Calculated properties

An ordered monolayer of the carboxylic acid C12H24O3 (R-COOH → RCOO* + H*, R = 11-hydroxyundecyl, H* on a surface anion) on bare monoclinic ZrO2(-111) (2.25 molecules per nm², 1 per cell) was studied in BEEF-vdW on rev-vdW-DF2 geometries (remark: not checked against measurements), where its reaction energy per molecule relative to the uncoated surface and gas-phase molecules (negative = favorable) equals -2.55 eV.

the HCO* → CH* + O* step on Al-terminated D0₂₃-ZrAl3(110) was studied in optB88-vdW//rev-vdW-DF2 (remark: not checked against measurements), where its reaction energy relative to isolated adsorbed species, without coadsorbate interactions equals -2.07 eV.

gaseous Cr(C2Me2)(CO)4 (name: (2-butyne)tetracarbonylchromium) was studied in binary-encounter-Bethe (BEB) theory on Hartree-Fock orbitals with an ωB97M-V threshold (remark: not checked against measurements), where its total ionisation cross section σ_ion for 50 eV electrons equals 19.8 Å², its total ionisation cross section σ_ion for 70 eV electrons equals 22.0 Å², its total ionisation cross section σ_ion for 100 eV electrons equals 22.4 Å², its total ionisation cross section σ_ion for 200 eV electrons equals 19.0 Å², its total ionisation cross section σ_ion for 500 eV electrons equals 11.8 Å² and its total ionisation cross section σ_ion for 1000 eV electrons equals 7.30 Å².

Within RPBE//rev-vdW-DF2, SiH(CH3)3(ads) → Si(CH3)3(ads) + H(ads) on Ir(111) at a Cl precoverage of 7.8 nm⁻² (slab area 1.03 × 10⁻¹⁴ cm² per cell) (remark: the search may have missed a lower arrangement of the layer; the clean surface's value is doubtful) is found to have a transition-state energy relative to that on the clean surface, both referenced to the gas phase of 1.34 eV.

Within harmonic transition-state theory on r2SCAN+rVV10//rev-vdW-DF2, the reaction Ru(C6H6)* + O* → Ru(cyclo[CCHCHCHCHCH])* + OH* on Ru(0001) (remark: the same calculation in rev-vdW-DF2 missed its lab check on barriers; an adsorbate's ring lies on the surface, and has nearly left its metal) is found to have a log10 of the backward rate constant in site⁻¹ s⁻¹ at 300 °C and unit coverages of 1.4.

Within r2SCAN+rVV10 with PBEsol's Born charges and ε∞, a perovskite (BaZrO3)_8 cell with 1 H inserted interstitially and Y occupying 1 of the Zr positions (lowest-energy configuration found, zero stress, space group P1, pseudocubic axes a ≤ b ≤ c, single-domain response at 0 K and constant strain) (remark: not checked against measurements; the cell is polar, so this may be a frozen ferroelectric's response) is found to have a large-signal εr (E ∥ b, ±1 MV/cm) of 51.9, an induced polarization along b at 1 MV/cm (stiffer sense) of 4.45 μC/cm2, a stored energy density U under an electric field of 1 MV/cm in the less polarizable sense along b of 2.20 J/cm³, a P_ind along b at 1 MV/cm (softer field polarity) of 4.56 μC/cm2 and an ESD at 1 MV/cm along b (softer bias polarity) of 2.28 J/cm³.

antipolar orthorhombic (Pbca) Hf0.5Zr0.5O2 with Ba on 3.12% of the cation sites and compensating vacancies on 1.56% of the O sites (clamped to the polar phase's (111) plane at -3% biaxial strain, in its own lowest orientation, one quasi-random Zr16Hf15BaO63 cell) was studied in r2SCAN+rVV10, where its mean net Bader charge of Ba equals 1.52 e, its mean net Bader charge of Hf equals 2.72 e, its mean net Bader charge of Zr equals 2.68 e and its mean net Bader charge of O equals -1.35 e.

Within PBEsol on rescaled r2SCAN geometries, an isolated [001] wire in vacuum, 0.82 nm in diameter, of HfSi2 (Cmcm, No. 63) (wire stoichiometry Hf4Si8, 12 atoms in the 1D unit cell) (remark: not checked against measurements) is found to have a formation energy per atom relative to the parent bulk crystal at 0 K of 1.087 eV per atom and a (E − E_bulk)/A at 0 K (A the nominal surface area) of 2.25 J m-2.

The point defect Ir_Si in 4H-SiC (4H polytype, charge -1, spin 1, on the hexagonal site of Si, about Cs symmetry, nucleus: Si with 4 C at 1.84 to 1.89 Å, 3.12 Å from the atom with the most spin) was studied in r2SCAN on HSE06 geometries (remark: the ground state is unsure), where its local spin population from Voronoi analysis equals 0.023 electrons.

the reaction of [Sn(CH3N5)(OH)(H2O)2]⁺ with CH2N5⁻ in water yielding dissolved [Sn(CH2N5)(CH3N5)(OH)] plus 2 H2O (ligand, in any protonation state: 5-aminotetrazolate) was studied in r2SCAN-D4/SMD//B3LYP-D4 with 12 explicit outer waters (remark: the same calculation in ωB97M-V/SMD missed its lab check; the method's mean absolute error on like measurements is 2.9 log units), where its log K for binding at 25 °C equals 6.1.

Within r2SCAN+rVV10, the reaction Si-O + HBr → Si-Br + H-O of one molecule with one Si-O bond in amorphous SiO2 with one OH group to six Si (modelled as Si36O75H6) (at one 1.61 Å bond picked as typical, with the attacked Si bonded to 4 O, and the leaving O to 2 Si at an angle of 156° to the bond, at the transition state) (remark: the glass is a bond-switching model) is found to have a Bader charge on the attacked Si atom of 3.17 e, a q_Bader(leaving O) of -1.54 e, a q_Bader(Br of the molecule) of -0.62 e and a QTAIM charge of the transferred H atom of 0.63 e.

Within r2SCAN meta-GGA, Sr on Ga's site in β-Ga2O3 (C2/m) (on the Ga site with 6 O neighbours at a mean 2.00 Å, net spin 2 μB at charge +1 and 1 μB at charge 0, in a metastable form at charge 0) (remark: the same atoms are lower as another defect; one charge would lose its carrier to a band; from an extrapolated curve; such barriers missed their lab check, and real ones can be far lower) is found to have an electron capture barrier Eb (classical, CCD, initial charge state q = +1) of 2.28 eV and a Marcus barrier for conduction-band electron capture by the +1 charge state of 2.32 eV.